BaCu2HfS4 in I222, no. 23, under uniaxial strain of +2.4% in the [100] direction by AM05 → computed bandgap energy 1.17 eV
NaAgF2 in P21/m by r²SCAN → static dielectric constant κ 8.9